Simulation summary

formula	system	functional	remark	wave number (harmonic) [1/cm]	harmonic wavenumber with deuterium substituted for hydrogen [1/cm]
α-cristobalite SiO₂(101) slab bearing 4.9 single silanols (≡Si-OH) per square nanometer of surface	band of the La-O stretch of OH bonded to La (one mode per cell) at the reacting site before the step La-O-H* + HfCl4 → La-O-HfCl3* + HCl (earlier: LaCp3 binds at O-H and loses Cp as CpH, then H2O replaces the grafted group's Cp with OH, releasing CpH (twice)), 1.6 nm² supercell	r2SCAN+rVV10	such values missed their lab check in r2SCAN+rVV10; other bonds also changed, which the equation doesn't show; less sure, as it couples to atoms that were held	534	527